Simulation summary

Sr$_3$AsCl$_3$ [Pm$\bar{3}$m, #221]
functional: HSEsol
calculated minimum direct band gap: 2.356 eV

MgPb$_4$S$_5$ (magnesium lead sulfide) [R3m, #160]
functional: DFT-HSE06
calculated minimum direct band gap: 1.881 eV
hole effective mass (harmonic mean over directions): 0.949 m_0

ZnTe [P6422]
functional: SOGGA11-X
remark: doubtful: it includes the strain energy of another functional's geometry
total energy per atom referenced to the zinc-blende (B3) structure: 217.6 meV/atom

intermetallic ZrCu$_2$Ga [Fm$\bar{3}$m, #225]
functional: rev-vdW-DF2
electronic DOS in a window of about ±0.2 eV centered on the Fermi energy: 0.303 states/eV per atom
mean Fermi speed: 7.347 10⁵ m/s

FeS (iron sulfide) [P4/nmm, #129], uniaxial strain ∥ [100]: +2%, transverse dimensions constant
functional: DFT-r2SCAN
electronic DOS in a window of about ±0.2 eV centered on the Fermi energy: 0.444 states/eV per atom
mean Fermi speed: 3.545 10⁵ m/s

intermetallic CaMgAu$_2$Ga [F222, #22]
functional: PET-OMat-S (machine-learned potential)
atomic volume: 21.8 Å³ per atom

Zn$_5$S$_2$Te$_3$ [I$\bar{4}$m2, #119]
functional: PBEsol+D3(BJ)
heat of formation: -0.49 eV/atom

NaIn$_2$I$_3$ (sodium indium iodide) [Immm, #71]
functional: DFT-r2SCAN
atomic volume: 39.8 Å³ per atom

HfZrRh2Sb2 [R3m]
functional: DFT-PBEsol
heat of formation: -1.00 eV/atom

BaZnO$_2$ (barium zinc oxide) [Cmcm, #63], ε$_{biax}$ = +3% in the (010) plane, all other strains zero
functional: DFT-PBEsol
energy difference ΔE with respect to the unstrained lattice: 17.05 meV/atom
direction-averaged in-plane stress σ$_{ip}$ (positive for tension): 5.895 GPa

B2AsN [P-4m2], at 4 GPa
functional: DFT-r2SCAN
lattice parameter along the a axis: 2.968 Å
c-axis lattice parameter: 4.251 Å
calculated density: 4.901 g/cc
average nearest-neighbor distance: 1.770 Å
shortest B nearest-neighbour distance: 1.706 Å
maximum first-shell B–neighbour separation r$_{max}$: 1.706 Å

Ga$_4$In$_2$As$_3$Sb$_3$ [P3m1, #156]
functional: PET-OMat-S+D3(BJ) (machine-learned potential)
VRH shear modulus G: 28.03 GPa
Young's modulus (Voigt–Reuss–Hill average): 71.59 GPa
C11: 96.80 GPa
C12: 35.32 GPa
C13: 28.12 GPa
C33: 105.4 GPa